First-principles data

crystal	space group	system	functional	remark	surface energy [J/m2]
orthorhombic Ag2ClF2(001) surface	Fddd, No. 70	thickness t = 4.7 Å	DFT-PBEsol	-	0.23
tetragonal Y5Bi4S(110) surface	I4/m, No. 87	thickness t = 20.4 Å	SOGGA	doubtful: it includes the strain energy of another functional's geometry	0.89
rhombohedral Li4SrAs2(11-20) surface	R-3m, No. 166	thickness t = 4.4 Å	mBEEF	doubtful: it includes the strain energy of another functional's geometry	0.64
monoclinic Au3InSbBi(100) surface	P21/m, No. 11	thickness t = 14.8 Å	DFT (LDA)	doubtful: it includes the strain energy of another functional's geometry	0.58
Au6GeBi2	P-3m1	(10-10) surface, 10.1 Å film	DFT-HSE06	doubtful: it includes the strain energy of another functional's geometry	0.51
tetragonal SrBe2P2(100) surface	I4/mmm, No. 139	thickness t = 9.1 Å	DFT-HSE06	-	1.10
tetragonal BaCaSb(001) surface	P4/nmm, No. 129	thickness t = 17.6 Å	HSE12s	doubtful: it includes the strain energy of another functional's geometry	0.25
MnAl	I41/amd	(101) surface, 9.9 Å film	DFT-PBEsol	-	2.45